DFT results

According to BEEF-vdW, an Y_i^{×} center in Y-Pt-Cu-Ga compound Y2Pt3CuGa4 [P-4m2] (vs. pure elements, 30 atoms/cell) (remark: doubtful: it includes the strain energy of another functional's geometry) has an E_f of 2.00 eV.
At the DFT-PBEsol level, a V_Zn^{×} center in Ba2Zn2AsSbF2 [P4mm] (vs. pure elements, 32 atoms/cell) (remark: doubtful) shows an E_f of 1.17 eV.
At the DFT-PBEsol level, an O_i^{×} center in Ti-W compound TiW7 [P4/mmm] (32-atom cell, Ti-rich growth conditions) shows an E_f of -0.20 eV.
At the SevenNet-0 (machine-learned potential) level, a neutral O vacancy (site 2 of 2) in Hf4O [R-3] (30-atom cell, O-rich) shows an E_f of 5.50 eV.
At the r2SCAN+SOC level, a V_Sn^{×} center (6-fold site) in ruthenium tin sulfide (Ru3Sn2S2) [R-3m] (vs. pure elements, 28 atoms/cell) (remark: doubtful: it includes the strain energy of another functional's geometry) shows an E_f of 2.99 eV.
According to DFT-HSE06, a V_Al^{×} center in chromium aluminum selenide (CrAlSe3) [Cmc21] (vs. pure elements, 30 atoms/cell) (remark: doubtful: it includes the strain energy of another functional's geometry) has an E_f of 4.80 eV.
At the rev-vdW-DF2 level, a neutral La vacancy (3-fold site) in La5Ir2Sb [Fmmm] (32-atom cell, from the pure elements) (remark: doubtful: it includes the strain energy of another functional's geometry) shows an E_f of 2.11 eV.
At the DFT-r2SCAN level, a V_Cu^{×} center in palladium copper oxide (Pd3CuO6) [R3] (vs. pure elements, 40 atoms/cell) shows an E_f of 1.53 eV.
At the DFT-HSE06 level, a v_V^{×} center in V-W compound V2W [Fd-3m] (24-atom cell, W-rich growth conditions) (remark: doubtful: it includes the strain energy of another functional's geometry) shows an E_f of 3.21 eV.
According to DFT-r2SCAN, a neutral Ne interstitial in Ag2ZnSnS2Te2 [Fmm2] (32-atom cell, from the pure elements) has an E_f of 0.89 eV.
At the mBEEF level, an O_i^{×} center in cesium rubidium palladium selenide (CsRbPdSe2) [Imm2] (vs. pure elements, 35 atoms/cell) (remark: doubtful: it includes the strain energy of another functional's geometry) shows an E_f of -1.37 eV.
At the SevenNet-l3i5 (machine-learned potential) level, a V_Se^{×} center (site 4 of 5) in lead selenide (Pb2Se5) [P1] (35-atom cell, Pb-rich growth conditions) shows an E_f of -0.08 eV.
At the DFT-HSE06 level, a neutral Au vacancy in RbKAuP [Amm2] (32-atom cell, from the pure elements) (remark: doubtful: it includes the strain energy of another functional's geometry) shows an E_f of 2.08 eV.
According to PET-OMat-S (machine-learned potential), a V_Ta^{×} center (next to 14 Ta) in a sheet of tantalum selenide (Ta5Se2) (28-atom cell, Se-rich growth conditions) has an E_f of 3.46 eV.
At the DFT-r2SCAN level, a neutral I vacancy (site 1 of 2) in Sc7NiI12 [R-3] (40-atom cell, from the pure elements) shows an E_f of 3.42 eV.
According to DFT-PBEsol, a V_S^{×} center (3-fold site) in AuSbOS [P21] (vs. pure elements, 32 atoms/cell) has an E_f of 1.38 eV.
At the r2SCAN+SOC level, a neutral V vacancy in VRh7 [Fm-3m] (32-atom cell, Rh-rich) shows an E_f of 0.72 eV.
At the r2SCAN+rVV10 level, a V_O^{×} center (4-fold site) in RbScS2O8 [P-3] (vs. pure elements, 36 atoms/cell) shows an E_f of 2.70 eV.
According to r2SCAN+SOC, a V_Ta^{×} center in Zr3TaC2N2 [R-3m] (vs. pure elements, 32 atoms/cell) (remark: doubtful: it includes the strain energy of another functional's geometry) has an E_f of 5.90 eV.
According to mBEEF, a V_Si^{×} center in yttrium cobalt aluminum silicide (Y3CoAl3Si2) [P31m] (vs. pure elements, 27 atoms/cell) (remark: doubtful: it includes the strain energy of another functional's geometry) has an E_f of 2.28 eV.
According to DFT-r2SCAN, a V_As^{×} center (site 1 of 4) in Ga6AlAs4Sb3 [Cm] (vs. pure elements, 42 atoms/cell) has an E_f of 3.04 eV.
At the DFT-r2SCAN level, a Ta_Ti^{×} center in tantalum titanium carbide (Ta2TiC3) [Pmmm] (vs. pure elements, 48 atoms/cell) shows an E_f of 0.85 eV.
At the DFT-PBEsol level, a neutral H interstitial in IrPd3Ni4Si8 [Cm] (32-atom cell, from the pure elements) shows an E_f of 0.68 eV.
According to DFT-PBEsol, a V_Se^{×} center (site 2 of 4) in a sheet of niobium rhenium selenide (Nb3ReSe8) (vs. pure elements, 36 atoms/cell) has an E_f of 2.61 eV.